Calculated properties

r2SCAN run on amorphous InGaZnO4 (cooled at 3 K/ps), Ga atom (bonded to 4 O at 1.81 to 1.92 Å), defect-free, quenched sample 3 (remark: such values missed their lab check; a learned potential made the glass) finished: ⁷¹Ga quadrupole coupling constant (C_Q) = 16.4 MHz, quadrupolar asymmetry parameter ηQ = 0.66
r2SCAN run on amorphous In-Ga oxide (In:Ga = 1:1), Ga atom (bonded to 5 O; 3.71 Å from the defect) at an O vacancy holding one H (charge -1; as H on metal; the missing O was bonded to 1 In and 2 Ga; nearest metals Ga at 1.9 Å, Ga at 2.0 Å, In at 2.2 Å, In at 3.1 Å and Ga at 3.2 Å) (remark: such values missed their lab check; a learned potential made the glass; it may ionize in a larger cell; metals trap two of the electrons, and in HSE06 such forms are almost never as stable as charge +1) finished: ⁷¹Ga quadrupole coupling constant (C_Q) = 17.4 MHz, quadrupolar asymmetry parameter ηQ = 0.12
HSE06 on r2SCAN geometries run on amorphous In-Ga-Zn oxide (In:Ga:Zn = 4:2:3), Ga atom (bonded to 4 O; 3.32 Å from the defect) at an O vacancy (charge 0; the missing O was bonded to 3 In and 1 Zn; nearest metals In at 1.9 Å, In at 2.2 Å, Zn at 2.3 Å, In at 2.3 Å and Zn at 3.2 Å) (remark: such values missed their lab check; a learned potential made the glass; it may ionize in a larger cell) finished: ⁷¹Ga quadrupole coupling constant (C_Q) = 18.4 MHz
r2SCAN run on amorphous In-Ga-Zn oxide (In:Ga:Zn = 2:3:1), Ga atom (bonded to 4 O; 3.96 Å from the defect) at an O vacancy holding one H (charge +1; as H on metal; the missing O was bonded to 1 In, 2 Ga and 1 Zn; nearest metals Ga at 2.0 Å, Ga at 2.2 Å, Zn at 2.2 Å, In at 2.6 Å and Ga at 2.9 Å) (remark: such values missed their lab check; a learned potential made the glass; includes a lasting rearrangement of the glass) finished: ⁷¹Ga quadrupole coupling constant (C_Q) = 16.6 MHz, quadrupolar asymmetry parameter ηQ = 0.32
LAK on r2SCAN geometries run on amorphous In-Ga-Zn oxide (In:Ga:Zn = 2:1:2), Ga atom (bonded to 4 O at 1.81 to 1.88 Å), defect-free, quenched sample 2 (remark: such values missed their lab check; a learned potential made the glass) finished: ⁷¹Ga quadrupole coupling constant (C_Q) = -11.5 MHz
LAK on r2SCAN geometries run on amorphous InGaO_x (In/Ga = 1/5), Ga atom (bonded to 5 O; 3.23 Å from the defect) at interstitial H (charge -1; as H on metal; nearest metals Ga at 1.7 Å, In at 2.0 Å, Ga at 3.1 Å, Ga at 3.2 Å and Ga at 3.2 Å) (remark: such values missed their lab check; a learned potential made the glass; usually not the lowest form at this charge; includes a lasting rearrangement of the glass) finished: ⁷¹Ga quadrupole coupling constant (C_Q) = -19.7 MHz
r2SCAN run on amorphous In-Ga oxide (In:Ga = 1:2), Ga atom (bonded to 4 O; to 5 O without the defect; 2.21 Å from the defect) at an O vacancy holding one H (charge +1; as H on metal; the missing O was bonded to 2 In and 2 Ga; nearest metals Ga at 1.8 Å, Ga at 2.2 Å, In at 2.3 Å, In at 2.7 Å and Ga at 3.5 Å) (remark: such values missed their lab check; a learned potential made the glass; includes a lasting rearrangement of the glass; the sign means little, as η is near 1) finished: ⁷¹Ga quadrupole coupling constant (C_Q) = 13.8 MHz, quadrupolar asymmetry parameter ηQ = 0.93
r2SCAN run on amorphous indium gallium zinc oxide with an atomic ratio of In:Ga:Zn = 1:3:6, Ga atom (bonded to 4 O; 2.78 Å from the defect) at an O vacancy (charge +2; the missing O was bonded to 1 Ga and 2 Zn; nearest metals Zn at 1.9 Å, Ga at 2.4 Å, Zn at 2.5 Å, Ga at 2.8 Å and Zn at 3.6 Å) (remark: such values missed their lab check; a learned potential made the glass) finished: ⁷¹Ga quadrupole coupling constant (C_Q) = 10.7 MHz, quadrupolar asymmetry parameter ηQ = 0.23
r2SCAN run on amorphous indium gallium zinc oxide with an atomic ratio of In:Ga:Zn = 2:1:1, Ga atom (bonded to 4 O; 2.80 Å from the defect) at an O vacancy holding two H (charge +2; as one H on metal and a hydroxyl; the missing O was bonded to 2 In and 2 Zn; nearest metals Zn at 1.9 Å, In at 2.2 Å, In at 2.2 Å, Zn at 2.6 Å and Zn at 3.5 Å) (remark: such values missed their lab check; a learned potential made the glass) finished: ⁷¹Ga quadrupole coupling constant (C_Q) = -20.5 MHz, quadrupolar asymmetry parameter ηQ = 0.39
HSE06 on r2SCAN geometries run on amorphous Ga-Zn oxide (Ga:Zn = 1:1), Ga atom (bonded to 4 O; 2.56 Å from the defect) at interstitial H (charge +1; as a hydroxyl; nearest metals Ga at 2.4 Å, Ga at 2.6 Å, Zn at 2.6 Å, Zn at 2.6 Å and Zn at 2.6 Å) (remark: such values missed their lab check; a learned potential made the glass; includes a lasting rearrangement of the glass) finished: ⁷¹Ga quadrupole coupling constant (C_Q) = 26.7 MHz
HSE06 on r2SCAN geometries run on amorphous In-Ga-Zn oxide (In:Ga:Zn = 1:2:1), Ga atom (neighbours O at 1.83, 1.87 and 1.90 Å; H at 1.55 Å; nearest metal Ga at 3.16 Å; 1.55 Å from the defect) at an O vacancy holding two H (charge 0; as two H on metals; the missing O was bonded to 1 In, 2 Ga and 1 Zn; nearest metals Ga at 1.8 Å, Ga at 2.1 Å, In at 2.1 Å, Zn at 2.6 Å and Zn at 3.6 Å) (remark: such values missed their lab check; a learned potential made the glass) finished: ⁷¹Ga quadrupole coupling constant (C_Q) = -22.1 MHz, quadrupolar asymmetry parameter ηQ = 0.21
HSE06 on r2SCAN geometries run on amorphous indium gallium zinc oxide with an atomic ratio of In:Ga:Zn = 1:1:2, Ga atom (bonded to 4 O; 3.43 Å from the defect) at interstitial H (charge -1; as H on metal; nearest metals Zn at 1.7 Å, Ga at 1.7 Å, Zn at 2.9 Å, Zn at 3.0 Å and In at 3.3 Å) (remark: such values missed their lab check; a learned potential made the glass; usually not the lowest form at this charge; includes a lasting rearrangement of the glass) finished: ⁷¹Ga quadrupole coupling constant (C_Q) = 14.0 MHz